Simulation summary

crystal & symmetry & system & theory & remark & result \\
\hline
Pt3Pd3Ag3CdIn2 & Cmm2, orthorhombic & - & HSE06 & - & formation energy -0.4 eV per atom \\
zinc titanium nitride (ZnTiN2) & I-42d, tetragonal & - & PBEsol & - & lowest optical phonon at the zone centre (negative if imaginary) 151.7 cm⁻¹; mean electronic relative permittivity 8.170; long-wavelength refractive index (mean over directions) 2.858; birefringence (extraordinary less ordinary index) 0.096 \\
CuC2N2S2 & P-1 & - & HSE06+D3(BJ) & not the ground state & formation energy 0.2 eV per atom \\
barium cadmium tungsten oxide (Ba2CdWO6) & I4/m, tetragonal & at 2 GPa & HSE06+BSE & - & binding energy of the lowest direct exciton 1.008 eV; energy of the lowest bright exciton 4.218 eV; refractive index at 589 nm with excitons 2.259 \\